Computed values

Crystal  Space group  Case  Theory  Remark  Result
tetragonal TcIr$_4$  I4/m  (301) surface  r2SCAN  -  surface energy per unit area 3.1 J/m^2
cubic Sr$_3$N$_2$  Ia$\bar{3}$  -  r2SCAN+rVV10  -  shear modulus μ 24 GPa; elastic modulus 62 GPa
monoclinic Nd$_5$Se$_7$  C2/m  -  r2SCAN  -  ρ$_{calc}$ 6.14 g/cm^3; decomposition energy (negative if stable) 15 meV/atom; DOS at the Fermi level 0.13 per eV per atom
orthorhombic ScZr$_2$Sb  Cmcm  -  r2SCAN  -  net magnetic moment μ 0.0 Bohr magnetons per atom
monoclinic HfTi$_4$Se$_{10}$  C2/m  -  r2SCAN+D4  -  width of the hyperbolic energy window 0.00 eV; metric chroma (C*) 18; lightness L* 67; a* (CIE 1976 L*a*b*) 12; b* 13; solar absorption efficiency of a flat surface 59 %
orthorhombic SrTa$_8$O$_{14}$  Pbam  -  r2SCAN  -  bulk modulus B 203 GPa
pyrite-type ZnSe$_2$  -  -  r2SCAN  -  bulk modulus B 66 GPa
monoclinic InSbO$_4$  P2$_1$/c  -  r2SCAN  -  theoretical smallest direct band-gap energy E$_g$,dir 1.68 eV
hexagonal Zr$_5$Ge$_3$  P6$_3$/mcm  -  phonons alone in PBEsol, at 300 K  -  electron λ$_{mfp}$(300 K) 6.8 nm
YPd2Au4  I4/mmm  -  r2SCAN  -  shear modulus μ 35 GPa; elastic modulus 97 GPa
monoclinic Zn$_4$(P$_2$S$_6$)$_3$  C2/m  -  r2SCAN's bands fitted to HSE06's (with spin-orbit coupling)  -  E$_g$ used (HSE06+SOC) 2.77 eV
rhombohedral MgGaTi(PO$_4$)$_3$  R3c  -  r2SCAN+U, Reuss's bound at 300 K  -  K$_R$ (300 K, r2SCAN+U) 137.6 GPa
BaSeO4  Pnma  -  HSE06  -  theoretical smallest direct band-gap energy E$_g$,dir 6.23 eV
rhombohedral ScZr$_4$Te$_8$  R$\bar{3}$m  -  r2SCAN  -  ρ$_{calc}$ 6.11 g/cm^3; decomposition energy (negative if stable) 24 meV/atom; cohesive energy (E$_{coh}$) 4.58 eV per atom; DOS at the Fermi level 0.48 per eV per atom
MgGeP2  I-42d  -  Boltzmann equation in r2SCAN  -  proportion of κ$_L$ due to wave-like phonon tunnelling at 300 K (Boltzmann equation, r2SCAN) 0.93 %; lattice thermal conductivity anisotropy ratio κ$_{max}$/κ$_{min}$ at 300 K (BTE, r2SCAN) 1.14; lattice thermal conductivity along the least conductive direction at 300 K (BTE, r2SCAN) 22.61 W m⁻¹ K⁻¹; r2SCAN BTE mode-averaged phonon linewidth normalized by frequency at 300 K 0.67 %; average κ$_L$ (r2SCAN, 300 K) 23.69 W m⁻¹ K⁻¹
trigonal GaGeO$_3$  P$\bar{3}$1m  carriers: holes  HSE06 with spin-orbit coupling where it matters, at 300 K  -  HSE06 density-of-states hole mass m$_{dh}$ 1.74 m0
orthorhombic CsLi$_2$BS$_3$  Pnma  (111) surface  r2SCAN+rVV10  -  surface energy per unit area 0.3 J/m^2
orthorhombic La$_3$GaSe$_6$  Cmc2$_1$  -  r2SCAN  -  bulk modulus B 51 GPa
rhombohedral Zr$_3$N$_2$  R$\bar{3}$c  -  r2SCAN  -  theoretical bandgap 0.0 eV
tetragonal BaNb$_4$O$_5$F  P4/mmm  -  r2SCAN  -  enthalpy of formation -2.7 eV per atom
BaAu2GeSe4  C2221  temperature: 300  r2SCAN+rVV10  -  lattice contribution to the thermal conductivity at 300 K, maximized over direction (Boltzmann equation, r2SCAN functional) 1.32 W m⁻¹ K⁻¹; isotropic average of the lattice thermal conductivity tensor at 300 K without isotopic disorder (phonon Boltzmann equation, r2SCAN meta-GGA) 0.86 W m⁻¹ K⁻¹; r2SCAN BTE 4ph share of heat-carrying phonon scattering at T = 300 K 10.7 %; phonon mean free path at 50% cumulative lattice thermal conductivity at 300 K (BTE, r2SCAN) 18.3 nm; lattice contribution to the thermal conductivity along a at 300 K (Boltzmann transport, r2SCAN functional) 1.32 W m⁻¹ K⁻¹; lattice contribution to the thermal conductivity along b at 300 K (Boltzmann transport, r2SCAN meta-GGA) 0.61 W m⁻¹ K⁻¹
scheelite-type LiSmMo$_2$O$_8$  I$\bar{4}$  -  HSE06  4f levels left out  theoretical smallest direct band-gap energy E$_g$,dir 4.76 eV; theoretical energy gap including spin-orbit interaction 4.74 eV
monoclinic Al$_3$BN$_4$  Cm  -  r2SCAN, static, by perturbation theory  -  static-limit second-order nonlinear coefficient d for identical polarisations at the optimum orientation 2.70 pm/V; powder d$_{eff}$ in the static limit 1.53 pm/V
tetragonal Ra$_4$OF$_6$  P4$_2$/nmc  (101) surface  r2SCAN  -  surface energy per unit area 0.4 J/m^2